Relaxed structures from a DFT study of these cases:
- an S vacancy with added F near the interface of amorphous Al2O3 on monolayer MoS2
- an S vacancy near the interface of amorphous Al2O3 on monolayer MoS2

They can include metastable forms and reference structures, such as a clean host or a free molecule. Learned potentials proposed many of the starting structures, and made any amorphous part.

A periodic cell (Al60FH8Mo16O94S31, charge -1), relaxed in r2SCAN+rVV10:
210
Lattice="12.6898 0 0 0 10.9897 0 0 0 19.6064" pbc="T T T"
S 5.163 4.394 1.431
S 6.801 7.207 1.421
S 3.57 1.698 1.52
S 6.725 1.67 1.508
S 9.912 1.705 1.525
S 8.335 4.437 1.494
S 11.516 4.457 1.522
S 0.42 7.191 1.509
S 3.572 7.181 1.475
S 9.923 7.214 1.493
S 5.115 9.922 1.521
S 8.326 9.951 1.5
S 11.476 9.96 1.529
S 0.376 1.745 1.603
S 1.963 4.494 1.56
S 2.029 9.933 1.551
Mo 5.21 6.266 2.879
Mo 6.733 3.52 3.038
Mo 8.33 6.286 3.029
Mo 6.742 9.004 3.036
Mo 1.988 0.81 3.087
Mo 5.138 0.767 3.081
Mo 8.315 0.78 3.069
Mo 11.488 0.79 3.1
Mo 9.916 3.549 3.069
Mo 0.394 3.584 3.132
Mo 3.581 3.55 3.058
Mo 2.012 6.34 3.093
Mo 11.493 6.299 3.059
Mo 3.573 8.937 3.088
Mo 0.38 9.03 3.061
Mo 9.904 9.036 3.072
S 3.579 1.718 4.624
S 6.722 1.704 4.626
S 9.893 1.717 4.627
S 2.037 4.513 4.649
S 5.143 4.539 4.564
S 8.306 4.458 4.602
S 11.476 4.503 4.632
S 0.385 7.212 4.62
S 6.665 7.173 4.571
S 9.89 7.204 4.615
F 3.159 7.404 4.563
S 1.984 9.923 4.582
S 5.154 9.876 4.632
S 8.301 9.931 4.619
S 11.494 9.94 4.638
S 0.395 1.721 4.661
H 2.015 10.651 6.563
H 8.346 6.976 6.751
H 9.032 1.834 7.005
H 3.208 2.324 7.294
O 11.393 3.503 7.33
O 2.241 2.634 7.36
O 2.291 10.906 7.46
O 11.662 6.579 7.69
O 8.526 6.892 7.701
O 10.553 9.148 7.666
O 12.351 0.638 7.83
O 9.446 1.608 7.845
O 4.723 2.037 7.783
O 0.763 8.895 7.861
O 6.66 4.552 8.019
Al 11.227 2.011 8.136
O 3.871 4.788 8.101
Al 12.015 4.887 8.107
O 1.083 5.339 8.058
Al 1.341 1.311 8.227
Al 10.237 7.547 8.174
Al 12.007 9.869 8.213
Al 0.783 7.141 8.286
O 2.741 7.57 8.316
Al 5.263 3.603 8.394
O 4.561 9.888 8.435
Al 2.219 4.062 8.461
Al 2.53 9.373 8.456
Al 7.139 6.074 8.596
O 5.633 7.135 8.582
Al 5.169 0.607 8.684
Al 3.975 6.416 8.754
O 6.84 1.067 9.123
O 0.507 2.761 9.225
Al 8.559 1.397 9.391
Al 5.545 8.726 9.368
O 2.366 1.103 9.667
O 11.587 4.826 9.846
O 10.86 1.928 9.903
O 10.12 7.22 9.886
O 0.257 7.309 9.999
O 12.032 9.902 10.004
O 9.373 0.033 10.166
O 5.273 3.391 10.196
O 2.648 3.769 10.151
O 6.91 9.342 10.244
O 2.178 9.649 10.232
O 7.617 6.193 10.304
O 4.874 0.544 10.502
O 3.727 6.163 10.519
Al 1.643 2.396 10.648
O 8.036 2.568 10.631
Al 11.811 3.257 10.647
Al 11.547 6.397 10.738
Al 11.217 0.286 10.802
Al 3.142 0.141 10.946
Al 6.217 1.923 10.855
O 4.672 8.568 10.892
Al 0.593 8.848 10.898
Al 4.016 4.453 11.106
Al 8.251 10.095 11.094
Al 8.956 7.145 11.307
O 0.138 0.939 11.387
Al 3.442 7.557 11.633
Al 5.648 9.949 11.748
O 0.517 3.253 11.835
Al 6.858 5.608 11.777
O 9.193 8.831 11.846
O 7.076 0.176 11.999
O 10.586 3.521 12.015
O 2.627 1.673 12.138
Al 8.865 3.123 12.053
O 10.256 6.22 12.09
O 1.782 7.933 12.135
O 12.589 5.708 12.248
O 5.338 4.969 12.291
O 12.075 8.429 12.32
O 3.926 10.348 12.422
O 10.647 10.839 12.499
O 5.887 2.282 12.625
O 2.895 4.387 12.637
O 7.731 4.315 12.671
O 7.762 6.797 12.731
Al 0.762 1.551 12.906
Al 10.575 9.125 13.032
Al 1.025 4.439 13.093
Al 10.971 4.931 13.081
Al 0.481 7.176 13.133
O 8.841 1.81 13.2
O 6.232 9.024 13.187
O 4.034 7.137 13.314
Al 7.104 1.25 13.62
Al 3.228 2.711 13.618
Al 10.339 1.061 13.712
Al 6.104 3.821 13.693
O 1.43 0.041 13.776
Al 3.167 10.825 13.875
Al 3.413 5.6 14.014
O 12.02 1.561 14.085
O 1.499 2.862 14.137
Al 8.139 5.73 14.094
O 1.581 5.885 14.143
Al 4.939 8.396 14.171
O 12.206 4.351 14.307
O 9.664 4.794 14.302
O 4.354 3.891 14.493
O 9.483 8.657 14.466
O 3.764 1.296 14.657
O 12.115 7.156 14.668
O 6.9 2.62 14.821
O 6.586 5.258 14.795
Al 7.519 9.145 14.761
O 6.974 10.907 14.806
O 3.695 9.504 14.936
O 11.725 9.761 14.909
Al 0.291 10.943 15.1
O 9.795 0.444 15.219
Al 12.618 2.832 15.389
O 6.057 8.25 15.505
Al 0.082 5.645 15.667
O 8.495 6.572 15.707
O 3.677 5.891 15.802
Al 10.157 7.133 15.759
Al 9.936 4.348 16.032
Al 12.567 8.378 15.999
Al 10.062 9.807 16.027
O 1.189 9.612 16.146
O 10.831 2.822 16.233
O 0.534 1.29 16.259
Al 4.425 4.347 16.273
Al 4.11 1.437 16.411
O 11.034 5.674 16.397
O 8.277 9.627 16.432
O 0.702 4.118 16.483
Al 2.91 9.534 16.515
Al 7.047 2.755 16.589
Al 7.119 5.511 16.583
O 0.991 6.998 16.627
Al 7.096 0.022 16.654
Al 9.881 1.399 16.694
O 3.371 3.006 16.814
O 8.362 4.134 16.773
O 10.922 8.352 16.769
O 5.765 1.32 16.88
O 5.93 4.092 17.038
O 8.188 1.444 17.148
Al 2.672 6.628 17.11
O 3.033 0.206 17.202
Al 5.602 8.082 17.198
O 3.671 8.149 17.321
O 10.608 10.986 17.475
Al 1.995 3.821 17.628
Al 1.389 0.802 17.696
O 6.349 6.646 17.665
O 5.978 9.789 17.7
H 11.366 10.827 18.071
O 2.702 5.277 18.172
H 5.524 10.196 18.449
O 1.547 2.371 18.572
O 0.366 10.767 18.613
H 0.654 10.181 19.317
H 1.038 2.371 19.411

A periodic cell (Al60FH8Mo16O94S31, net moment 1 μB), relaxed in r2SCAN+rVV10:
210
Lattice="12.6898 0 0 0 10.9897 0 0 0 19.6064" pbc="T T T"
S 5.222 4.329 1.449
S 3.622 1.642 1.526
S 6.792 1.615 1.518
S 9.968 1.636 1.534
S 8.391 4.373 1.511
S 11.568 4.385 1.529
S 0.465 7.119 1.493
S 3.645 7.118 1.497
S 6.849 7.142 1.451
S 9.977 7.143 1.507
S 2.073 9.885 1.521
S 5.181 9.876 1.52
S 8.379 9.881 1.519
S 11.529 9.887 1.533
S 0.43 1.669 1.609
S 2.015 4.411 1.55
Mo 5.278 6.172 2.933
Mo 0.45 8.959 3.05
Mo 2.045 0.731 3.09
Mo 5.202 0.714 3.086
Mo 8.374 0.715 3.083
Mo 11.545 0.718 3.104
Mo 0.454 3.507 3.135
Mo 3.625 3.489 3.073
Mo 6.791 3.456 3.06
Mo 9.973 3.478 3.082
Mo 8.389 6.219 3.052
Mo 11.559 6.23 3.065
Mo 2.047 6.25 3.063
Mo 3.618 8.934 3.065
Mo 6.784 8.954 3.062
Mo 9.962 8.963 3.085
F 3.395 7.268 4.386
S 6.786 1.639 4.641
S 9.957 1.645 4.64
S 3.629 1.653 4.632
S 5.203 4.438 4.596
S 8.371 4.389 4.623
S 11.54 4.43 4.638
S 2.076 4.452 4.649
S 0.464 7.143 4.619
S 6.744 7.112 4.593
S 9.962 7.132 4.627
S 2.037 9.85 4.59
S 5.192 9.841 4.63
S 8.363 9.868 4.638
S 11.564 9.863 4.64
S 0.452 1.645 4.665
H 1.939 10.644 6.58
H 8.324 6.98 6.759
H 9.043 2.053 7.084
H 3.205 2.342 7.303
O 2.234 2.649 7.348
O 11.366 3.532 7.33
O 2.273 10.919 7.446
O 10.538 9.166 7.645
O 11.643 6.603 7.681
O 8.509 6.905 7.707
O 12.339 0.658 7.825
O 4.705 2.052 7.773
O 0.747 8.915 7.848
O 9.445 1.671 7.87
O 6.636 4.569 8.009
O 1.064 5.358 8.05
O 3.846 4.801 8.104
Al 11.995 4.914 8.111
Al 1.333 1.326 8.22
Al 11.246 2.049 8.177
Al 10.22 7.571 8.178
Al 11.988 9.889 8.21
Al 0.769 7.162 8.287
O 2.724 7.587 8.303
Al 5.24 3.618 8.399
O 4.538 9.905 8.433
Al 2.189 4.071 8.467
Al 2.519 9.391 8.46
Al 7.116 6.088 8.604
O 5.61 7.149 8.583
Al 5.146 0.626 8.692
Al 3.951 6.429 8.761
O 6.816 1.091 9.122
O 0.487 2.778 9.201
Al 8.532 1.421 9.396
Al 5.523 8.742 9.372
O 2.356 1.12 9.659
O 11.566 4.86 9.847
O 10.874 1.949 9.941
O 10.099 7.248 9.888
O 0.24 7.333 9.996
O 12.011 9.919 9.997
O 9.358 0.061 10.161
O 5.246 3.404 10.196
O 2.615 3.777 10.157
O 6.889 9.364 10.241
O 2.162 9.665 10.23
O 7.597 6.208 10.309
O 4.852 0.558 10.505
O 3.695 6.179 10.521
Al 1.605 2.397 10.648
O 8.012 2.592 10.637
Al 11.772 3.309 10.674
Al 11.528 6.434 10.746
Al 11.218 0.305 10.81
Al 6.194 1.94 10.863
O 4.653 8.581 10.897
Al 0.577 8.873 10.899
Al 3.12 0.159 10.952
Al 3.986 4.467 11.109
Al 8.23 10.123 11.085
Al 8.929 7.169 11.309
O 0.163 0.923 11.391
Al 3.421 7.572 11.639
O 0.484 3.26 11.835
Al 6.833 5.631 11.783
O 9.164 8.856 11.844
Al 5.627 9.967 11.752
O 7.054 0.199 11.997
O 10.552 3.563 12.027
O 2.608 1.687 12.143
Al 8.837 3.147 12.062
O 10.237 6.259 12.097
O 1.762 7.956 12.138
O 12.568 5.727 12.247
O 5.313 4.986 12.288
O 12.051 8.444 12.311
O 3.905 10.363 12.428
O 10.637 10.857 12.5
O 5.865 2.302 12.63
O 2.868 4.405 12.64
O 7.705 4.339 12.684
O 7.736 6.821 12.736
Al 0.753 1.557 12.915
Al 10.548 9.138 13.019
Al 1 4.454 13.091
Al 10.944 4.97 13.091
Al 0.461 7.196 13.131
O 8.822 1.829 13.205
O 6.208 9.046 13.194
O 4.011 7.151 13.323
Al 7.083 1.271 13.623
Al 3.208 2.728 13.618
Al 10.32 1.077 13.712
Al 6.085 3.842 13.692
O 1.416 0.055 13.805
Al 3.153 10.844 13.883
Al 3.383 5.617 14.022
O 12.004 1.573 14.089
O 1.477 2.88 14.137
Al 8.109 5.76 14.104
O 1.554 5.903 14.147
Al 4.915 8.413 14.175
O 12.181 4.374 14.306
O 9.64 4.835 14.312
O 4.336 3.911 14.488
O 9.472 8.679 14.469
O 3.748 1.317 14.665
O 12.096 7.182 14.666
O 6.879 2.643 14.826
O 6.557 5.281 14.809
Al 7.496 9.165 14.763
O 6.955 10.929 14.809
O 3.66 9.512 14.943
O 11.72 9.781 14.924
Al 0.261 10.984 15.114
O 9.782 0.461 15.223
Al 12.598 2.862 15.388
O 6.034 8.265 15.509
Al 0.066 5.673 15.662
O 8.467 6.605 15.718
O 3.646 5.896 15.821
Al 10.135 7.158 15.762
Al 9.92 4.377 16.036
Al 12.545 8.407 15.994
Al 10.043 9.828 16.029
O 10.812 2.849 16.23
O 1.148 9.666 16.24
O 0.514 1.328 16.268
Al 4.431 4.361 16.255
Al 4.094 1.465 16.416
O 11.018 5.702 16.401
O 8.258 9.649 16.436
O 0.686 4.147 16.479
Al 2.89 9.554 16.525
Al 7.034 2.782 16.593
Al 7.104 5.541 16.596
O 0.976 7.035 16.62
Al 7.081 0.048 16.652
Al 9.862 1.429 16.688
O 3.365 3.04 16.824
O 8.348 4.162 16.782
O 10.903 8.376 16.778
O 5.749 1.344 16.891
O 5.919 4.117 17.055
Al 2.647 6.645 17.123
O 3.027 0.228 17.213
O 8.173 1.469 17.151
Al 5.584 8.105 17.201
O 3.65 8.168 17.338
O 10.591 0.032 17.485
Al 1.977 3.848 17.623
Al 1.373 0.806 17.69
O 6.334 6.676 17.686
O 5.961 9.817 17.7
H 11.347 10.901 18.087
O 2.628 5.316 18.216
H 5.439 10.261 18.377
O 1.532 2.385 18.564
O 0.381 10.86 18.747
H 0.523 9.929 18.923
H 1.031 2.385 19.401

A periodic cell (Al60FH8Mo16O94S31, net moment 1 μB), relaxed in r2SCAN+rVV10:
210
Lattice="12.6898 0 0 0 10.9897 0 0 0 19.6064" pbc="T T T"
S 3.695 1.629 1.526
S 6.881 1.63 1.543
S 5.295 4.372 1.541
S 0.532 7.073 1.534
S 3.703 7.104 1.521
S 2.084 9.882 1.479
S 5.326 9.89 1.474
S 0.48 1.636 1.615
S 10.034 1.613 1.566
S 2.081 4.369 1.561
S 8.454 4.361 1.569
S 11.623 4.36 1.564
S 6.854 7.069 1.56
S 10.024 7.101 1.569
S 8.455 9.846 1.554
S 11.588 9.843 1.568
Mo 3.71 8.995 2.948
Mo 2.107 0.701 3.079
Mo 5.286 0.703 3.077
Mo 8.443 0.691 3.112
Mo 11.612 0.683 3.128
Mo 6.863 3.443 3.121
Mo 10.04 3.449 3.127
Mo 0.516 3.461 3.15
Mo 3.693 3.456 3.094
Mo 2.131 6.185 3.088
Mo 5.254 6.172 3.102
Mo 8.441 6.182 3.132
Mo 11.633 6.194 3.111
Mo 0.524 8.92 3.075
Mo 6.855 8.927 3.092
Mo 10.028 8.933 3.129
F 3.691 6.838 4.408
S 3.695 1.606 4.63
S 2.151 9.791 4.574
S 5.236 9.819 4.611
S 0.529 1.597 4.677
S 6.85 1.599 4.669
S 10.03 1.607 4.673
S 2.126 4.389 4.668
S 5.265 4.361 4.667
S 8.447 4.351 4.693
S 11.621 4.389 4.671
S 0.567 7.11 4.65
S 6.814 7.109 4.666
S 10.041 7.104 4.678
S 8.428 9.845 4.673
S 11.643 9.831 4.669
H 1.961 10.654 6.553
H 8.298 7.006 6.769
H 9.035 2.108 7.107
H 3.198 2.344 7.301
O 2.224 2.651 7.34
O 11.332 3.543 7.338
O 2.261 10.922 7.435
O 10.521 9.171 7.641
O 11.627 6.609 7.682
O 8.492 6.913 7.713
O 12.322 0.663 7.82
O 4.692 2.057 7.767
O 0.73 8.919 7.843
O 9.43 1.682 7.874
O 6.621 4.573 8.004
O 1.046 5.36 8.044
O 3.828 4.803 8.1
Al 11.976 4.921 8.114
Al 1.319 1.327 8.206
Al 11.237 2.057 8.185
Al 10.204 7.578 8.18
Al 11.972 9.894 8.203
Al 0.752 7.166 8.282
O 2.708 7.59 8.294
Al 5.224 3.623 8.397
O 4.524 9.907 8.426
Al 2.17 4.071 8.463
Al 2.502 9.394 8.451
Al 7.1 6.091 8.606
O 5.593 7.151 8.58
Al 5.13 0.628 8.685
Al 3.933 6.432 8.757
O 6.798 1.095 9.118
O 0.469 2.781 9.185
Al 8.512 1.425 9.393
Al 5.508 8.745 9.368
O 2.337 1.121 9.649
O 11.548 4.869 9.849
O 10.863 1.954 9.948
O 10.083 7.257 9.89
O 0.226 7.337 9.992
O 11.996 9.922 9.991
O 9.342 0.066 10.156
O 5.226 3.407 10.192
O 2.593 3.777 10.152
O 6.874 9.367 10.236
O 2.147 9.667 10.221
O 7.58 6.212 10.309
O 4.833 0.562 10.499
O 3.674 6.181 10.516
Al 1.58 2.394 10.639
O 7.993 2.597 10.633
Al 11.746 3.321 10.679
Al 11.512 6.445 10.748
Al 11.205 0.308 10.807
Al 3.101 0.163 10.945
Al 6.175 1.943 10.859
O 4.637 8.583 10.891
Al 0.562 8.877 10.893
Al 3.964 4.47 11.104
Al 8.214 10.128 11.082
Al 8.912 7.177 11.311
O 0.156 0.923 11.383
Al 3.403 7.576 11.634
Al 5.609 9.97 11.747
O 0.463 3.262 11.829
Al 6.813 5.637 11.782
O 9.148 8.864 11.846
O 7.035 0.204 11.99
O 10.529 3.573 12.027
O 2.591 1.692 12.135
Al 8.815 3.152 12.059
O 10.219 6.267 12.098
O 1.745 7.962 12.134
O 12.55 5.731 12.244
O 5.293 4.99 12.283
O 12.033 8.446 12.304
O 3.886 10.367 12.421
O 10.623 10.862 12.495
O 5.846 2.306 12.625
O 2.849 4.409 12.635
O 7.685 4.344 12.682
O 7.716 6.826 12.736
Al 0.737 1.56 12.909
Al 10.536 9.144 13.023
Al 0.981 4.457 13.086
Al 10.924 4.978 13.092
Al 0.445 7.2 13.128
O 8.802 1.833 13.198
O 6.19 9.05 13.188
O 3.992 7.154 13.318
Al 7.063 1.274 13.618
Al 3.189 2.731 13.611
Al 10.301 1.082 13.706
Al 6.065 3.846 13.687
O 1.398 0.059 13.797
Al 3.135 10.848 13.877
Al 3.364 5.621 14.017
O 11.984 1.579 14.08
O 1.458 2.884 14.13
Al 8.088 5.764 14.104
O 1.536 5.907 14.142
Al 4.897 8.417 14.169
O 12.162 4.378 14.302
O 9.619 4.841 14.311
O 4.316 3.914 14.482
O 9.451 8.678 14.466
O 3.727 1.321 14.66
O 12.077 7.183 14.661
O 6.86 2.647 14.821
O 6.535 5.284 14.807
Al 7.476 9.167 14.757
O 6.934 10.932 14.802
O 3.645 9.518 14.938
O 11.697 9.783 14.91
Al 0.244 10.981 15.106
O 9.761 0.463 15.214
Al 12.577 2.864 15.38
O 6.015 8.265 15.502
Al 0.045 5.675 15.659
O 8.445 6.608 15.719
O 3.626 5.897 15.817
Al 10.113 7.161 15.758
Al 9.899 4.379 16.034
Al 12.525 8.408 15.99
Al 10.021 9.831 16.025
O 10.791 2.851 16.224
Al 4.413 4.363 16.247
O 1.132 9.663 16.215
O 0.492 1.329 16.259
Al 4.073 1.467 16.412
O 10.997 5.706 16.398
O 8.236 9.652 16.429
O 0.665 4.148 16.473
Al 2.869 9.557 16.518
Al 7.058 0.051 16.645
Al 7.014 2.785 16.588
Al 7.084 5.544 16.596
O 0.954 7.036 16.616
Al 9.842 1.428 16.681
O 3.345 3.045 16.818
O 8.328 4.166 16.781
O 10.884 8.38 16.771
O 5.728 1.349 16.885
O 8.152 1.471 17.144
O 5.899 4.121 17.053
Al 2.625 6.647 17.118
O 3.001 0.231 17.209
Al 5.561 8.107 17.194
O 3.628 8.171 17.332
O 10.566 0.03 17.478
Al 1.957 3.854 17.616
Al 1.349 0.815 17.683
O 6.314 6.681 17.686
O 5.936 9.82 17.684
H 11.337 10.89 18.062
O 2.602 5.322 18.214
H 5.44 10.255 18.387
O 1.517 2.392 18.558
O 0.323 10.87 18.702
H 0.534 10.001 19.046
H 1.021 2.389 19.398

A periodic cell (Al60FH8Mo16O94S31, charge -1), relaxed in r2SCAN+rVV10:
210
Lattice="12.6898 0 0 0 10.9897 0 0 0 19.6064" pbc="T T T"
S 3.682 1.706 1.528
S 6.871 1.711 1.546
S 3.689 7.164 1.535
S 2.062 9.958 1.48
S 5.327 9.973 1.461
S 0.464 1.708 1.619
S 10.021 1.699 1.576
S 8.436 4.447 1.589
S 11.609 4.446 1.582
S 2.071 4.452 1.588
S 5.274 4.459 1.573
S 0.534 7.146 1.569
S 6.821 7.139 1.595
S 10.007 7.173 1.597
S 8.448 9.922 1.558
S 11.571 9.916 1.58
Mo 3.708 9.062 2.904
Mo 2.094 0.773 3.079
Mo 5.276 0.777 3.071
Mo 8.43 0.768 3.115
Mo 11.596 0.759 3.136
Mo 3.678 3.516 3.109
Mo 6.855 3.511 3.135
Mo 10.024 3.533 3.142
Mo 2.147 6.263 3.136
Mo 11.626 6.27 3.136
Mo 0.514 9.006 3.086
Mo 6.84 9.021 3.091
Mo 10.014 9.014 3.144
Mo 0.497 3.528 3.157
Mo 5.203 6.256 3.151
Mo 8.417 6.257 3.158
S 3.685 1.662 4.632
F 3.666 6.722 4.58
S 2.172 9.844 4.564
S 5.205 9.877 4.602
S 0.517 1.659 4.684
S 6.836 1.663 4.676
S 10.014 1.685 4.677
S 2.104 4.435 4.682
S 5.254 4.414 4.684
S 8.429 4.425 4.712
S 11.611 4.465 4.686
S 0.564 7.202 4.678
S 6.787 7.209 4.694
S 10.025 7.185 4.695
S 8.41 9.926 4.678
S 11.633 9.911 4.678
H 2.028 10.669 6.534
H 8.287 7.024 6.764
H 8.985 1.855 7.014
H 3.184 2.328 7.295
O 11.338 3.513 7.339
O 2.216 2.637 7.354
O 2.257 10.912 7.448
O 11.629 6.585 7.688
O 8.49 6.907 7.706
O 10.517 9.155 7.659
O 12.313 0.646 7.824
O 9.405 1.611 7.846
O 4.692 2.044 7.778
O 0.728 8.9 7.854
O 6.628 4.558 8.014
O 1.048 5.342 8.049
Al 11.186 2.014 8.135
O 3.837 4.792 8.098
Al 11.979 4.893 8.107
Al 1.306 1.315 8.213
Al 10.204 7.555 8.172
Al 11.973 9.876 8.202
Al 0.748 7.145 8.276
O 2.707 7.575 8.301
Al 5.23 3.61 8.391
Al 2.492 9.378 8.444
O 4.528 9.893 8.425
Al 2.183 4.064 8.457
Al 7.105 6.081 8.595
O 5.598 7.139 8.578
Al 5.133 0.611 8.678
Al 3.939 6.421 8.746
O 6.803 1.071 9.119
O 0.475 2.77 9.213
Al 8.52 1.399 9.39
Al 5.511 8.732 9.361
O 2.329 1.105 9.656
O 11.553 4.835 9.845
O 10.829 1.932 9.903
O 10.087 7.228 9.884
O 0.226 7.313 9.992
O 11.998 9.906 9.994
O 2.613 3.771 10.146
O 9.338 0.038 10.162
O 5.238 3.397 10.191
O 6.876 9.347 10.238
O 2.145 9.652 10.222
O 7.584 6.199 10.302
O 4.836 0.548 10.495
O 3.688 6.169 10.511
Al 1.605 2.398 10.639
O 7.999 2.574 10.626
Al 11.774 3.266 10.643
Al 11.515 6.407 10.736
Al 11.186 0.29 10.795
Al 3.105 0.145 10.938
Al 6.18 1.928 10.85
O 4.638 8.572 10.885
Al 0.559 8.853 10.889
Al 3.979 4.46 11.099
Al 8.216 10.1 11.089
Al 8.922 7.152 11.305
O 0.11 0.941 11.377
Al 3.406 7.563 11.626
Al 5.611 9.954 11.741
O 0.481 3.256 11.827
Al 6.823 5.616 11.773
O 9.159 8.837 11.844
O 7.039 0.182 11.991
Al 8.829 3.129 12.047
O 10.549 3.529 12.01
O 2.593 1.679 12.129
O 10.222 6.227 12.088
O 1.748 7.941 12.129
O 12.556 5.713 12.242
O 5.302 4.976 12.284
O 12.04 8.432 12.309
O 3.889 10.352 12.415
O 10.616 10.845 12.491
O 5.85 2.288 12.619
O 2.86 4.393 12.63
O 7.695 4.321 12.666
O 7.727 6.803 12.728
Al 0.729 1.556 12.898
Al 10.545 9.132 13.03
Al 0.99 4.444 13.085
Al 10.935 4.938 13.076
Al 0.447 7.181 13.126
O 8.805 1.814 13.191
O 6.196 9.029 13.179
O 3.998 7.142 13.308
Al 7.068 1.255 13.613
Al 3.194 2.715 13.609
Al 10.304 1.066 13.703
Al 6.07 3.826 13.685
O 1.396 0.046 13.767
Al 3.133 10.83 13.869
Al 3.377 5.605 14.007
O 11.985 1.567 14.074
O 1.465 2.868 14.128
Al 8.103 5.735 14.09
O 1.545 5.891 14.136
Al 4.903 8.402 14.164
O 12.17 4.356 14.299
O 9.628 4.799 14.297
O 4.321 3.896 14.483
O 9.449 8.659 14.46
O 3.73 1.302 14.65
O 12.08 7.161 14.66
O 6.866 2.626 14.813
O 6.549 5.263 14.791
Al 7.484 9.149 14.753
O 6.937 10.912 14.797
O 3.661 9.509 14.931
O 11.689 9.765 14.895
Al 0.256 10.946 15.09
O 9.759 0.448 15.208
Al 12.582 2.837 15.379
O 6.022 8.252 15.497
Al 0.047 5.65 15.659
O 8.46 6.577 15.703
Al 10.123 7.139 15.75
O 3.64 5.893 15.797
Al 9.901 4.353 16.026
Al 12.533 8.383 15.991
Al 10.026 9.812 16.02
O 1.154 9.616 16.133
O 0.498 1.296 16.246
O 10.795 2.826 16.224
Al 4.397 4.35 16.259
Al 4.074 1.442 16.405
O 10.999 5.679 16.389
O 8.241 9.633 16.423
O 0.667 4.122 16.474
Al 2.874 9.54 16.51
Al 7.059 0.028 16.644
Al 7.013 2.76 16.581
Al 7.086 5.518 16.58
O 0.955 7.003 16.617
Al 9.846 1.403 16.683
O 3.339 3.015 16.805
O 8.328 4.139 16.768
O 10.887 8.358 16.76
O 5.731 1.328 16.871
O 5.897 4.098 17.034
O 8.153 1.448 17.138
Al 2.634 6.632 17.104
O 2.994 0.214 17.193
Al 5.565 8.085 17.19
O 3.633 8.152 17.315
O 10.57 0 17.466
Al 1.961 3.828 17.617
Al 1.35 0.81 17.686
O 6.317 6.655 17.662
O 5.938 9.794 17.683
H 11.337 10.834 18.054
O 2.651 5.287 18.172
H 5.538 10.181 18.474
O 1.52 2.376 18.562
O 0.316 10.772 18.585
H 0.586 10.256 19.348
H 1.039 2.37 19.417
